Calculations on interstitial C in WO3 in P21/c with r2SCAN yield a distance between C and its nearest neighbor O in the +4 charge state of 1.28 angstrom.

With HSE06 + Boltzmann transport with a constant mean free path, we obtain for LaRhIn2 in Cmcm (r2SCAN-optimized geometry with lattice parameters a < c < b) (remark: not checked against measurements) a [ρ(B) − ρ(0)]/ρ(0) (orbital, B ⊥ J, mean of three axes, Bλ = 100 T nm) of 1.8 %, a [ρ(B) − ρ(0)]/ρ(0) (orbital, B ⊥ J, mean of three axes, Bλ = 1000 T nm) of 41 %, an orbital Δρ_∥/ρ_0 averaged over three axes at Bℓ = 100 T·nm of 0.75 % and an orbital Δρ_∥/ρ_0 averaged over three axes at Bℓ = 1000 T·nm of 19 %.

With RPBE on rescaled PBEsol geometries, we obtain for the (3 3 -1) surface plane of RuAl in Pm-3m (vicinal of (110), no reconstruction, lowest-energy step termination at mid-range μ in PBEsol, lowest CN = 7 (Al), Al step excess of +0.5 atoms per period over bulk and terrace contributions) (remark: not checked against measurements) a surface formation energy (chemical potentials midway between the pure elements' limits) of 2.08 J m⁻².

With a mean-field microkinetic model on rev-vdW-DF2 (worse than guessing on published processes), we obtain for RhSi deposition by thermal ALD on (011)-oriented, silicon-terminated RhSi (isostructural with MnP, b < a < c) exposed to [RhCl(CO)2]2 and then Si3H8 in each cycle (doses: 10 Pa for 2 s then 100 Pa for 10 s, with 5 s purges) (remark: this model missed its lab check; growth from the precursor alone may be false; the model has no sink for the precursor's carbon, so any that stays limits growth; some by-products' volatility is assumed; saturation is unsure, as dense layers rebuild the surface; no growth of RhSi, with solid SiC favoured; that may be false, as this functional puts deposition too far uphill) a net Rh growth per cycle at 100 °C of 0.00 atoms/nm² and a net Si growth per cycle at 100 °C of 0.00 atoms/nm².

With r2SCAN, we obtain for a vacant O site near the interface of (001)-oriented monoclinic HfO2 on amorphous SiO2 (distance from interface 2 into m-HfO2: 1.7 Å, site bonded to 3 hafnium atoms) (remark: one site in one model; the same calculation in HSE06 missed its lab check) an ε(+1/0) − E_VBM (monoclinic HfO2) of 3.41 eV.

Calculations on a pair made of interstitial H and interstitial H in ordered Hf0.5Zr0.5O2 in Pc (polar orthorhombic phase, Hf and Zr in alternate (001) planes, charge -1, spin 1/2, about C1 symmetry, nucleus: Zr with 7 O at 2.06 to 2.33 Å and 1 H at 2.22 Å, 3.71 Å from the atom with the most spin) with HSE06 (remark: hardly checked against measurements for such a metal; this charge is never the stable one; much of the isotropic part may be the PAW potential's error; the isotropic part is numerically unsure by about 3 MHz; the orbital term is left out, and may be large; the isotropic part lacks core polarization) yield an A(⁹¹Zr) principal value (smallest in magnitude) of -0.11 MHz, an intermediate-magnitude principal value of the ⁹¹Zr hyperfine tensor of 16.6 MHz and a largest-magnitude principal value of the ⁹¹Zr hyperfine tensor of 20.4 MHz.

Calculations on cyclo[CH2CH2CH2CH2CH2CH2]* → cyclo[CH2CH2CH2CH2CH2CH]* + H* on Ir(211) with harmonic transition-state theory on RPBE//rev-vdW-DF2 yield a log10 of the reverse rate constant in s⁻¹ at 300 °C, per site at unit coverages of 5.0 and a base-10 logarithm of the reactive sticking coefficient at 300 °C of -7.6.

With RPBE on rescaled r2SCAN geometries, we obtain for a free-standing 0.95 nm diameter [001] nanowire of TiAl in P4/mmm (indices of the four-atom cell, 18 atoms per repeat, as Al9Ti9, 300 K, current along the wire) (remark: not checked against measurements; another spin state competes) a ballistic Landauer conductance at μ − E_F = -0.2 eV of 4.27 G₀, a ballistic Landauer conductance at μ − E_F = -0.1 eV of 3.56 G₀, a ballistic Landauer conductance at μ − E_F = +0.1 eV of 3.37 G₀ and a ballistic Landauer conductance at μ − E_F = +0.2 eV of 2.97 G₀.

Calculations on Ru at the Rh Σ11 (113) symmetric tilt GB with [1-10] tilt axis (fcc) (0.84 nm² per solute atom) with r2SCAN (remark: only its sign was checked against measurements) yield a Rice-Wang change in work of separation per solute atom, solute at its most stable site on either fracture surface (negative if embrittling) of 0.00 eV and a ΔW_sep (solute at its lowest-energy fracture-surface site) of 0.00 J m⁻².

Calculations on Al replacing Ni at the (011) twin boundary in NiSi with the MnP structure (0.66 nm² per solute atom) with PBEsol (remark: not checked against measurements) yield a segregation energy at the most stable site, relative to a substitutional site in bulk NiSi (negative = favorable segregation) of -0.67 eV.

Calculations on an In atom (bonded to 5 O at 2.06 to 2.29 Å) in amorphous In2O3 (defect-free, quenched sample 1) with LAK on r2SCAN geometries (remark: such values missed their lab check, which had only other elements; a learned potential made the glass) yield a C_Q(¹¹⁵In) of 377 MHz.

Calculations on the aqueous cleavage of the Si-O bond of Si(NHSiH3)(OSiH3)(OH)-OSiH3 (a cluster model of silicon oxynitride) by H3PO4 (3 further explicit waters, etchant at 1 mol/L, associative path) with PBE0-D3(BJ)/SMD//B3LYP-D4 (remark: this method missed its lab check; no saddle was found, so a constrained structure stands in for it) yield a G_rel of the 1st TS (forming Si–O bond, 25 °C, zero at separated reactants) of 49.6 kJ/mol.

With BEEF-vdW on rescaled rev-vdW-DF2 geometries, we obtain for B in place of one Si atom 0.4 Å below the Si-terminated TaSi2(10-12) surface (B relaxes off the site) (remark: the same calculation in rev-vdW-DF2 missed its lab check on pure metals) a formation energy of substitutional B at the Si site relative to BH3(g) − 3/2 H2(g) and Si(s) of 0.11 eV and a segregation energy ΔE_seg referenced to a like site 4.2 Å beneath the surface (negative values favour this site) of -0.50 eV.

With r2SCAN, we obtain for Hg on Hf's site in monoclinic HfO2 in P21/c (net spin 1 μB at charge -3 and 0 μB at charge -4, in a metastable form at charge -4) (remark: one charge is never the lowest (negative U); one vibration describes it poorly; the host also self-traps holes; such values missed their lab check) a PL FWHM (0 K, hole capture, initial charge -4) of 0.43 eV.

Calculations on a surface Si vacancy on Ir/Si-terminated IrSi(010) (MnP structure) (non-reconstructed surface) with PBEsol + transition-state theory with r2SCAN vibrations (remark: the same calculation in r2SCAN missed its lab check on pure metals' adatoms; the perfect crystal would probably distort at 0 K; a lower path may exist; this ideal face wouldn't be stable in equilibrium; the crystal distorts easily, so it may depend on the cell; may not be converged with the cell's size) yield a log10 of the surface mass-transport diffusivity δD (cm³/s) at 100 °C across [100], stoichiometric crystal of -36.1, a log10 of the surface mass-transport diffusivity δD (cm³/s) at 300 °C across [100], stoichiometric crystal of -26.6 and a log10 of the surface mass-transport diffusivity δD (cm³/s) at 400 °C across [100], stoichiometric crystal of -24.0.

Calculations on an isolated pair of neutral C and Co atoms (lowest electronic state found, spin-unrestricted) with scalar-relativistic CCSD(T) (remark: unlike r2SCAN's) yield an excess of α over β electrons at an interatomic distance of 0.2 Å of 1, an excess of α over β electrons at an interatomic distance of 0.35 Å of 1 and an excess of α over β electrons at an interatomic distance of 0.4 Å of 1.

With PBEsol on r2SCAN+rVV10 geometries, we obtain for perovskite CaTiO3 with 1 Mg for Ti and 2 Ta for Ti in 8 formula units (lowest arrangement found, stress-free, space group P1, pseudocubic axes a ≤ b ≤ c) (remark: not checked against measurements) an a-axis Born effective charge averaged over the Mg atoms of 2.55 e, a mean Mg BEC along b of 2.54 e, an average Born effective charge of Mg along the c axis of 2.69 e, an a-axis Born effective charge averaged over the Ta atoms of 6.64 e, a mean Ta BEC along b of 6.68 e and an average Born effective charge of Ta along the c axis of 7.74 e.

With r2SCAN+rVV10, we obtain for one CO2 molecule in porous organosilicate glass (SiCOH) with two methyl groups to three Si (modelled as Si27C18O45H54) (at one cell's lowest site, centred 2.83 Å from the nearest atom of the undisturbed glass, closest contact O to H 2.72 Å, at rest) (remark: the glass is a bond-switching model) a 7th highest guest harmonic frequency in the frozen-host approximation of 80 cm⁻¹, a 8th highest guest harmonic frequency in the frozen-host approximation of 60 cm⁻¹ and a 9th highest guest harmonic frequency in the frozen-host approximation of 30 cm⁻¹.

With HSE06 on r2SCAN+rVV10 geometries, we obtain for a (0001) slab in vacuum with 5 cation layers cleaved from bulk wurtzite ZnO (space group P6_3mc) (bare, faces named by its polarization as cut) (remark: not checked against measurements; the film left that phase as it relaxed, and what it became depends on the search) a slab energy in excess of the bulk crystal divided by the total area of both surfaces of 1.412 J m⁻², an excess energy over wurtzite bulk (P63mc) of 318.6 meV per cation and a vacuum level difference between the polar faces (positive minus negative) of -0.02 eV.

With LAK on r2SCAN geometries, we obtain for an O atom (neighbours Ga at 1.84 Å (which has 4 O), Ga at 1.87 Å (5 O), Ga at 1.96 Å (3 O); 2.93 Å from the defect) at an O vacancy holding one H (charge 0; as H on metal; the missing O was bonded to 3 Ga; nearest metals Ga at 1.8 Å, Ga at 2.0 Å, Ga at 2.1 Å, Ga at 3.2 Å and Ga at 3.4 Å) in non-crystalline Ga-Zn oxide of metal composition Ga:Zn = 5:1 (remark: not checked against measurements; a learned potential made the glass; it may ionize in a larger cell; this form is never the stable one in HSE06) a one-third of the trace of the ¹⁷O hyperfine tensor of -128 MHz, a smallest-magnitude principal value of the ¹⁷O hyperfine tensor of -121 MHz, a ¹⁷O HFC tensor principal value of intermediate magnitude of -122 MHz and a principal ¹⁷O HFCC (largest in magnitude) of -142 MHz.

Calculations on a Si dangling bond (backed by two O and one Si) near the interface of SiO2 on Si0.75Ge0.25(110) strained to Si (1.4 Å into the amorphous SiO2 from interface 1, total charge 0, reaction: Si-H → H in one of that atom's back bonds) with HISS (remark: one path at one site in one model; the bonds that change differ from those named; a lower spin state wasn't relaxed; the same calculation in HSE06 missed its lab check) yield an activation barrier in the forward direction of 2.91 eV and an activation energy of the reverse reaction of 1.00 eV.

With HSE06 ΔSCF on r2SCAN+rVV10 geometries, we obtain for an O atom (in Cl3HMoO; bonded to H and Mo; accepting an H bond from O, donating an H bond to O) of the adsorbed product of the step O-MoCl4* + H2O → O-MoCl3(OH)* + HCl (earlier: MoCl5 binds at O-H and loses Cl as HCl) on α-cristobalite SiO2(101) with 4.9 Q³ silanols/nm² (surface coverage 0.61 nm⁻²) (remark: not checked against measurements; the product may have lower forms) a ΔE_B(O 1s) relative to O bound to 2 H in H2O(g) of -2.08 eV.

Calculations on Zr on B's site in cubic BAs in F-43m (charge +1, Zr relaxed off the site) with PBEsol (remark: from a small supercell, whose images affect the defect strongly) yield a minimum principal value of the onsite force-constant tensor Φ_ii of the zirconium atom of 7.5 eV/Å², an intermediate principal value of the onsite force-constant tensor Φ_ii of the zirconium atom of 24.5 eV/Å² and a Zr self-force constant along the stiffest principal axis of 24.5 eV/Å².

Calculations on the gas-phase reaction TiMe4 + H2S → TiMe3(SH) + CH4 with PBE0-D3(BJ) yield an imaginary frequency of the transition state (absolute value) of 691 cm⁻¹, a d_TS(S-H), breaking bond of 1.530 angstrom, a d_TS(Ti-C), breaking bond of 2.220 angstrom, a d_TS(C-H), forming bond of 1.578 angstrom and a d_TS(Ti-S), forming bond of 2.708 angstrom.